Computed values

MACE-MPA-0 (machine-learned potential) predicts that Co2RhAl (No. 47) has a lowest ω_opt(Γ) (< 0 if imaginary) of 115.3 cm-1.

DFT (PBE) predicts that gallium mononitride (GaN) (No. 166) has a lowest ω_opt(Γ) (< 0 if imaginary) of 110.9 cm-1.

SevenNet-0 (machine-learned potential) predicts that HfSe (No. 187) has a lowest ω_opt(Γ) (< 0 if imaginary) of 138.5 cm-1.

PBE+D4 predicts that cubic strontium difluoride (No. 225) (at 8 GPa) has a lowest ω_opt(Γ) (< 0 if imaginary) of 259.9 cm-1 and an average ε∞ of 2.298. In experiments on SrF2 (fluorite, Fm-3m) at ambient pressure, the electronic permittivity is 2.07.